Compound  Space group  Case  Method  Net magnetic moment [μB per atom]
VWS4  P-6m2  at 1 GPa  PBE+D3(BJ)  0.12